compound, system, theory, remark, net growth per cycle (GPC) of Mo at 200 °C [atoms/nm²]
"thermal ALD of Mo on Mo(110) from Mo(C6H6)(CO)3, then H2O", "doses: 10 Pa for 2 s then 100 Pa for 10 s, with 5 s purges", a mean-field microkinetic model on r2SCAN+rVV10//rev-vdW-DF2 (worse than guessing on published processes), "this model missed its lab check; the model has no sink for the precursor's carbon, so any that stays limits growth; saturation is unsure, as dense layers rebuild the surface; no growth of Mo, with solid MoO2 favoured; that may be false, as this functional puts deposition too far uphill; the lack of growth may be false, as a ligand can't leave in the model", 0.00